Calculated properties

## TaPt5 (C2/m), under biaxial strain of +3% in the (001) plane
GGA-PBEsol results
calculated energy band gap: 0.00 eV

## InHI (Immm)
GGA-PBEsol results
low-frequency dielectric constant: 21.0

## In2Sb2Te3SSe2 (Pm)
HSE06+D3(BJ) results
remark: doubtful: the cell and its end members may not have kept one structure
mixing energy relative to InSbS2Se and InSbTe2Se in the P21/m structure: 30.48 meV/atom

## Y2GaSi2 (C2/m)
r²SCAN results
density of states within about 0.4 eV of the Fermi energy: 0.425 states/eV per atom
highest phonon frequency at q = 0 for the cell used in the calculation: 380.9 1/cm

## C2CdN2S2 (P21/c)
HSE12s results
calculated smallest direct gap: 4.268 eV

## Ag2PdSn (P4/mmm)
mBEEF results
remark: doubtful: the cell and its end members may not have kept one structure
mixing energy relative to Pd3Sn and Ag3Sn in the Pm-3m structure: -1.290 meV/atom

## In5P3Sb2 (I-4m2)
r²SCAN results
Debye temperature Θ_D from the average sound velocity: 251.8 K

## Al2C3 (C2/m)
r²SCAN results
average of the 6 shortest interatomic distances from the Al site: 2.203 Å

## AuSn2Bi (C2/m)
PET-OMat-S (machine-learned potential) results
atomic volume: 27.6 Å³ per atom

## MgCd5S6 (Cm), under biaxial strain of -1.2% in the (010) plane
GGA-PBEsol results
remark: without LO-TO splitting
ω_max(Γ): 342 1/cm

## Cs4GaI5 (I4)
RS-DDH+SOC results
calculated energy band gap: 5.27 eV

## Ruddlesden-Popper Ba2ZrO4 (I4/mmm), -3% biaxial strain in the (001) plane
GW (G₀W₀@r2SCAN) results
calculated energy band gap: 4.76 eV